LAK gives rhombohedral FrICl2 (R-3m, rhombohedral) a hole mass (harmonic mean over directions) of 1.698 m_e. r2SCAN meta-GGA gives cubic MgLaRh4 (F-43m, cubic) a density of states within about 0.4 eV of the Fermi level of 0.902 states/eV per atom. r2SCAN+rVV10 predicts that Ba on the K site in a sheet of KOsOBr4 (1 of 4 replaced) has a density of states within about 0.4 eV of the Fermi level of 0.544 states/eV per atom, a spin polarisation near the Fermi level of -6.95 % and a largest spin moment on one atom of 0.184 μB. r2SCAN meta-GGA gives tetragonal Ba2GaAl4Si3 (P-4m2, tetragonal) (remark: doubtful) a density of states within about 0.4 eV of the Fermi level of 0.305 states/eV per atom. mBEEF predicts that the neutral Ti vacancy (6-fold site) in orthorhombic Ti3Nb3Si4 (Amm2, orthorhombic) (periodic cell with 30 atoms) has a density of states within about 0.4 eV of the Fermi level of 0.523 states/eV per atom. r2SCAN meta-GGA predicts that monoclinic Cd5SSe2Te2 (Cm, monoclinic) has a hole mass (harmonic mean over directions) of 0.242 m_e. r2SCAN meta-GGA gives a neutral Pt interstitial in ScPtZn (Cmcm) (36-atom cell, from the pure elements) a defect formation energy of 0.7 eV. HSE06 hybrid DFT predicts that a neutral Ir interstitial in trigonal Y3Sc3IrTe2 (P31m, trigonal) (periodic cell with 27 atoms) has a density of states within about 0.4 eV of the Fermi level of 0.562 states/eV per atom. r2SCAN-L gives tetragonal ordered Hf0.5Ti0.5Ag (P4mm, tetragonal) (remark: doubtful: it includes the strain energy of another functional's geometry) an energy of formation of 0.0 eV/atom. r2SCAN meta-GGA predicts that a slab model of the (110) surface of TiMo2 (thickness ~11 Å, Al replacing the outermost Ti atoms) has a work function of 4.5 eV. DFT-LDA gives Sn substituting for Ga (5-fold site) in Ga2O3 (R3m) (1 in 14) (remark: doubtful: it includes the strain energy of another functional's geometry) a substitution energy of 3.2 eV. vdW-DF gives monoclinic Au8InSn2 (C2/m, monoclinic) a density of states within about 0.4 eV of the Fermi level of 0.320 states/eV per atom. EAM (force field) predicts that hexagonal Ag3Cu (P-6m2, hexagonal) has a bulk modulus of 117 GPa. HSE06 hybrid DFT gives a neutral Pd interstitial in tetragonal LuPd2Si2 (I4/mmm, tetragonal) (periodic cell with 25 atoms) a density of states within about 0.4 eV of the Fermi level of 0.353 states/eV per atom. DFT (PBEsol) predicts that the (11-20) facet of rhombohedral Co4PtNi2 (R3m, rhombohedral) (d_slab = 6.4 Å) (remark: doubtful: the cell isn't fully relaxed) has a surface energy of 2.5 J/m2. r2SCAN+rVV10 gives tetragonal Ti3Rh2Pd (P4/mmm, tetragonal) a density of states within about 0.2 eV of the Fermi level of 1.244 states/eV per atom. PET-OMAD-S (machine-learned potential) gives Y on the Ru site in orthorhombic ruthenium diboride (1 of 8 replaced) a substitution energy of 3.2 eV. rVV10 predicts that monoclinic Ta5CdSe12 (Cm, monoclinic) (pair in the middle configuration) has a shortest distance between the two Cd atoms of 4.654 Å. HSEsol gives monoclinic Rb2VF2Cl4 (C2/m, monoclinic) a largest spin moment on one atom of 0.810 μB. DFT (PBEsol) gives tetragonal WTi3C4 (I4/mmm, tetragonal) an energy of formation of -0.8 eV/atom. r2SCAN meta-GGA predicts that Ag3PtAlGa (Pm) has a density of 10.52 g/cm³, a mean distance to the nearest neighbour of 2.629 Å, a lattice constant a of 6.924 Å, a lattice constant b of 2.977 Å, a lattice constant c of 9.430 Å and a β of the conventional cell of 90.13 °. SG4 gives Se substituting for S (site 1 of 2) in BaCu2SnS4 (P3121) (1 in 12) (remark: doubtful: it includes the strain energy of another functional's geometry) a substitution energy of 0.2 eV. r2SCAN meta-GGA gives tetragonal Ag6InAu (P4/mmm, tetragonal) a density of 11.14 g/cm³, a mean distance to the nearest neighbour of 2.916 Å, a mean distance from In to its 12 nearest neighbours of 2.947 Å and a mean distance from Au to its 12 nearest neighbours of 2.923 Å. optB88-vdW gives rhombohedral Sc4HfAl2 (R-3m, rhombohedral) (remark: doubtful: it includes the strain energy of another functional's geometry) an energy of formation of -0.3 eV/atom.